Task: estimate the HISS result for the (100) surface of Ru2CoNiAl4 intermetallic in I4/mmm (10.4 Å film).
Answer: work function 4.85 eV